Simulation summary

HSE06 run on Al on Si's site with added H near the interface of nitrided SiO2 on the polar faces of 4H-SiC, 5.8 Å into the 4H-SiC from interface 1, the Si face, (0001), of 4H-SiC against nitrided SiO2 (remark: one site in one model; shallow levels aren't counted) finished: stable charge with the Fermi level at the VBM of 4H-SiC = 1 e, stable charge with the Fermi level at the CBM of 4H-SiC = -2 e